First-principles data

formula; space group; case; functional; remark; result
amorphous Ga-Zn oxide (Ga:Zn = 1:1); -; "Zn atom (neighbours O at 1.87, 1.93, 1.97 and 2.10 Å; nearest metal Zn at 2.85 Å; 2.47 Å from the defect) at an O vacancy (charge +2; the missing O was bonded to 2 Ga and 2 Zn; nearest metals Ga at 2.2 Å, Zn at 2.4 Å, Zn at 2.5 Å, Ga at 2.6 Å and Ga at 3.2 Å)"; LAK ΔSCF on r2SCAN geometries; "not checked against measurements; a learned potential made the glass; without the cell's charged background, about 0.2 eV higher per unit of positive charge"; Zn 2p core-level binding energy shift relative to the Zn average in the defect-free film -0.02 eV
amorphous Ga-Zn oxide (Ga:Zn = 1:5); -; "Zn atom (with a share of the trapped electrons; neighbours O at 1.94, 2.07 and 2.16 Å; nearest metal Zn at 2.45 Å; 4.13 Å from the defect) at interstitial H (charge -1; as a hydroxyl; nearest metals Zn at 2.5 Å, Zn at 2.6 Å, Zn at 2.7 Å, Zn at 2.8 Å and Zn at 2.9 Å)"; LAK ΔSCF on r2SCAN geometries; "not checked against measurements; a learned potential made the glass; metals trap two of the electrons, and in HSE06 such forms are almost never as stable as charge +1; includes a lasting rearrangement of the glass; without the cell's charged background, about 0.2 eV higher per unit of positive charge"; Zn 2p core-level binding energy shift relative to the Zn average in the defect-free film 0.12 eV
amorphous In-Zn oxide (In:Zn = 1:5); -; "Zn atom (with a share of the trapped electrons; neighbours O at 1.99, 2.02 and 2.05 Å; nearest metal In at 2.74 Å; 3.77 Å from the defect) at interstitial H (charge -1; as a hydroxyl; nearest metals Zn at 2.4 Å, Zn at 2.5 Å, Zn at 2.7 Å, Zn at 2.8 Å and In at 2.8 Å)"; r2SCAN ΔSCF; "not checked against measurements; a learned potential made the glass; it may ionize in a larger cell; metals trap two of the electrons, and in HSE06 such forms are almost never as stable as charge +1; includes a lasting rearrangement of the glass; without the cell's charged background, about 0.2 eV higher per unit of positive charge"; Zn 2p core-level binding energy shift relative to the Zn average in the defect-free film -0.03 eV
zinc-blende ZnSe; F-43m; Ag on Zn's site, charge -1, atom: Zn with 4 Se at 2.40 to 2.47 Å, 4.0 Å from the defect; r2SCAN ΔSCF; such values missed their lab check, which had only other elements; "Zn 2p XPS chemical shift relative to the defect-free host -0.41 eV; initial-state component of the zinc 2p XPS chemical shift, referenced to the defect-free host -0.40 eV; core-hole screening component of the zinc 2p XPS chemical shift vs. the defect-free crystal -0.01 eV"
In-Ga-Zn oxide (amorphous, 3:1:2 metal atomic ratio); -; "Zn atom (neighbours O at 1.91, 1.92, 2.00 and 2.03 Å; nearest metal Ga at 2.77 Å; 3.78 Å from the defect) at interstitial H (charge +1; as a hydroxyl; nearest metals Ga at 2.3 Å, In at 2.7 Å, In at 2.7 Å, In at 2.9 Å and In at 2.9 Å)"; HSE06 ΔSCF on r2SCAN geometries; "not checked against measurements; a learned potential made the glass; includes a lasting rearrangement of the glass; without the cell's charged background, about 0.2 eV higher per unit of positive charge"; Zn 2p core-level binding energy shift relative to the Zn average in the defect-free film -0.04 eV
amorphous In-Ga-Zn oxide (In:Ga:Zn = 1:2:1); -; "Zn atom (neighbours O at 1.86, 1.96, 1.97 and 2.11 Å; nearest metal Zn at 2.68 Å; 3.55 Å from the defect) at interstitial H (charge +1; as a hydroxyl; nearest metals Ga at 2.3 Å, In at 2.6 Å, Ga at 2.8 Å, Ga at 2.8 Å and Ga at 2.9 Å)"; LAK ΔSCF on r2SCAN geometries; "not checked against measurements; a learned potential made the glass; without the cell's charged background, about 0.2 eV higher per unit of positive charge"; Zn 2p core-level binding energy shift relative to the Zn average in the defect-free film 0.56 eV
In-Ga-Zn oxide (amorphous, 1:1:4 metal atomic ratio); -; "Zn atom (with a share of the trapped electrons; neighbours O at 2.04, 2.05 and 2.11 Å; nearest metal Zn at 2.58 Å; 1.67 Å from the defect) at an O vacancy (charge 0; the missing O was bonded to 3 Zn; nearest metals Zn at 1.6 Å, Zn at 1.7 Å, Zn at 2.1 Å, Zn at 3.0 Å and Zn at 3.0 Å)"; r2SCAN ΔSCF; "not checked against measurements; a learned potential made the glass"; Zn 2p core-level binding energy shift relative to the Zn average in the defect-free film -0.19 eV
In-Ga-Zn oxide (amorphous, 1:1:2 metal atomic ratio); -; "Zn atom (neighbours O at 1.88, 1.89 and 1.95 Å; nearest metal Ga at 2.95 Å; 2.3 Å from the defect) at an O vacancy (charge +2; the missing O was bonded to 1 Ga and 3 Zn; nearest metals Zn at 2.2 Å, Zn at 2.3 Å, Zn at 2.3 Å, Ga at 2.7 Å and Zn at 3.2 Å)"; HSE06 ΔSCF on r2SCAN geometries; "not checked against measurements; a learned potential made the glass; without the cell's charged background, about 0.2 eV higher per unit of positive charge"; Zn 2p core-level binding energy shift relative to the Zn average in the defect-free film 1.01 eV
In-Ga-Zn oxide (amorphous, 3:1:1 metal atomic ratio); -; "Zn atom (neighbours O at 1.98, 2.02, 2.08, 2.14 and 2.17 Å; nearest metal In at 2.89 Å), melt-quench model no. 7, without defects"; r2SCAN ΔSCF; "not checked against measurements; a learned potential made the glass"; Zn 2p core-level binding energy shift relative to the Zn average in the defect-free film 0.00 eV
amorphous Al2O3 film on amorphous InGaZn4O7; -; "Zn atom (bonded to 4 O at 1.88 to 2.13 Å; 3.4 Å from the defect's centre; 4.0 Å into the amorphous InGaZn4O7 from the interface) at N on O's site with added H (charge +5; spin moment 1 μB; 6.7 Å into the amorphous InGaZn4O7 from the interface) in a stack"; PBEsol ΔSCF on HSE06 geometries; "atoms' shifts narrowly missed their lab check; one small model of the interface; the mean of any spin-split line; includes a wider rearrangement of the stack; an unsure alignment; atoms move off their sites"; XPS binding-energy shift of Zn 2p from the same atom's defect-free value 1.35 eV
In-Ga-Zn oxide (amorphous, 1:3:6 metal atomic ratio); -; "Zn atom (neighbours O at 1.98, 2.03, 2.13 and 2.39 Å; H at 1.69 Å; nearest metal Zn at 2.84 Å; 1.69 Å from the defect) at interstitial H (charge -1; as H on metal; nearest metals Zn at 1.7 Å, Zn at 1.9 Å, Zn at 2.0 Å, Zn at 3.1 Å and Zn at 3.4 Å)"; LAK ΔSCF on r2SCAN geometries; "not checked against measurements; a learned potential made the glass; usually not the lowest form at this charge; includes a lasting rearrangement of the glass; without the cell's charged background, about 0.2 eV higher per unit of positive charge"; Zn 2p core-level binding energy shift relative to the Zn average in the defect-free film 0.39 eV
amorphous Ga-Zn oxide (Ga:Zn = 1:2); -; "Zn atom (neighbours O at 1.89, 1.98 and 1.99 Å; nearest metal Zn at 2.72 Å; 2.09 Å from the defect) at an O vacancy (charge +2; the missing O was bonded to 1 Ga and 3 Zn; nearest metals Zn at 2.1 Å, Ga at 2.3 Å, Zn at 2.5 Å, Zn at 2.7 Å and Zn at 2.9 Å)"; r2SCAN ΔSCF; "not checked against measurements; a learned potential made the glass; includes a lasting rearrangement of the glass; without the cell's charged background, about 0.2 eV higher per unit of positive charge"; Zn 2p core-level binding energy shift relative to the Zn average in the defect-free film 0.98 eV
In-Ga-Zn oxide (amorphous, 2:1:2 metal atomic ratio); -; "Zn atom (neighbours O at 1.89, 1.98, 1.99 and 2.09 Å; nearest metal Zn at 3.20 Å), melt-quench model no. 6, without defects"; LAK ΔSCF on r2SCAN geometries; "not checked against measurements; a learned potential made the glass"; Zn 2p core-level binding energy shift relative to the Zn average in the defect-free film -0.13 eV
In-Ga-Zn oxide (amorphous, 2:1:3 metal atomic ratio); -; "Zn atom (neighbours O at 1.92, 1.98 and 2.01 Å; H at 1.75 Å; nearest metal Zn at 2.68 Å; 1.75 Å from the defect) at an O vacancy holding one H (charge -1; as H on metal; the missing O was bonded to 1 In and 3 Zn; nearest metals Zn at 2.0 Å, Zn at 2.2 Å, In at 2.2 Å, Zn at 2.4 Å and Zn at 3.2 Å)"; HSE06 ΔSCF on r2SCAN geometries; "not checked against measurements; a learned potential made the glass; it may ionize in a larger cell; metals trap two of the electrons, and in HSE06 such forms are almost never as stable as charge +1; without the cell's charged background, about 0.2 eV higher per unit of positive charge"; Zn 2p core-level binding energy shift relative to the Zn average in the defect-free film 0.00 eV
In-Ga-Zn oxide (amorphous, 4:1:1 metal atomic ratio); -; "metal with a share of the trapped electrons at interstitial H (charge -1; with two electrons trapped on metals)"; r2SCAN ΔSCF; "not checked against measurements; a learned potential made the glass; without the cell's charged background, about 0.2 eV higher per unit of positive charge; most sites may ionize in a larger cell; some sites include a lasting rearrangement of the glass; most sites are probably less stable than at charge +1"; "Zn 2p BE shift vs. the defect-free film's Zn mean (average of 4 Zn sites) -0.20 eV; Zn 2p XPS binding-energy shift from the element's average in the defect-free film (lowest of 4 sites occupied by Zn) -0.40 eV; shift in Zn 2p core-electron binding energy (ΔCEBE) from the Zn average of the film without defects, maximum of 4 zinc sites 0.01 eV"
amorphous indium-zinc oxide (1:1 In:Zn); -; "Zn atom (neighbours O at 1.92, 1.93, 2.03 and 2.06 Å; nearest metal In at 3.12 Å), melt-quench model no. 7, without defects"; LAK ΔSCF on r2SCAN geometries; "not checked against measurements; a learned potential made the glass"; Zn 2p core-level binding energy shift relative to the Zn average in the defect-free film -0.06 eV